Q: What does DFT-r2SCAN give for CaScS2F (space group P4/nmm) (temperature: 600 K)?
A: The grain-interior phonon thermal conductivity parallel to a at 100 nm grain size is 3.5 W m⁻¹ K⁻¹, the b-axis lattice thermal conductivity of a single 100 nm grain is 3.5 W m⁻¹ K⁻¹ and the single-grain lattice thermal conductivity κl (c axis, 100 nm grain) is 1.5 W m⁻¹ K⁻¹.

Task: estimate the DFT-r2SCAN result for Mg4ZrN4 (space group P-1) (temperature: 300 K).
Answer: grain-interior phonon thermal conductivity parallel to a at 100 nm grain size 4.4 W m⁻¹ K⁻¹, b-axis lattice thermal conductivity of a single 100 nm grain 4.6 W m⁻¹ K⁻¹ and single-grain lattice thermal conductivity κl (c axis, 100 nm grain) 3.9 W m⁻¹ K⁻¹

Q: What does r2SCAN+rVV10 give for α-vanadia (temperature: 600 K)?
A: The grain-interior phonon thermal conductivity parallel to a at 100 nm grain size is 4.9 W m⁻¹ K⁻¹, the b-axis lattice thermal conductivity of a single 100 nm grain is 2.8 W m⁻¹ K⁻¹ and the single-grain lattice thermal conductivity κl (c axis, 100 nm grain) is 1.9 W m⁻¹ K⁻¹.

Task: estimate the r2SCAN+rVV10 result for Gd7CoI12 (space group P1) (temperature: 300 K).
Answer: grain-interior phonon thermal conductivity parallel to a at 100 nm grain size 0.47 W m⁻¹ K⁻¹, b-axis lattice thermal conductivity of a single 100 nm grain 0.49 W m⁻¹ K⁻¹ and single-grain lattice thermal conductivity κl (c axis, 100 nm grain) 0.48 W m⁻¹ K⁻¹

Q: What does DFT-r2SCAN give for ZnPdTeO6 (space group P-31c) (temperature: 600 K)?
A: The grain-interior phonon thermal conductivity parallel to a at 100 nm grain size is 4.0 W m⁻¹ K⁻¹, the b-axis lattice thermal conductivity of a single 100 nm grain is 4.0 W m⁻¹ K⁻¹ and the single-grain lattice thermal conductivity κl (c axis, 100 nm grain) is 2.3 W m⁻¹ K⁻¹.

Q: What does r2SCAN+U give for manganese metagermanate ilmenite (temperature: 600 K)?
A: The grain-interior phonon thermal conductivity parallel to a at 100 nm grain size is 4.3 W m⁻¹ K⁻¹, the b-axis lattice thermal conductivity of a single 100 nm grain is 4.3 W m⁻¹ K⁻¹ and the single-grain lattice thermal conductivity κl (c axis, 100 nm grain) is 3.0 W m⁻¹ K⁻¹.

Q: What does DFT-r2SCAN give for BiGaO3 (space group Pmc2_1) (temperature: 300 K)?
A: The grain-interior phonon thermal conductivity parallel to a at 100 nm grain size is 3.5 W m⁻¹ K⁻¹, the b-axis lattice thermal conductivity of a single 100 nm grain is 1.7 W m⁻¹ K⁻¹ and the single-grain lattice thermal conductivity κl (c axis, 100 nm grain) is 1.5 W m⁻¹ K⁻¹.

Task: estimate the DFT-r2SCAN result for Hf(AsO4)F (space group C2/m) (temperature: 600 K).
Answer: grain-interior phonon thermal conductivity parallel to a at 100 nm grain size 2.3 W m⁻¹ K⁻¹, b-axis lattice thermal conductivity of a single 100 nm grain 2.1 W m⁻¹ K⁻¹ and single-grain lattice thermal conductivity κl (c axis, 100 nm grain) 2.1 W m⁻¹ K⁻¹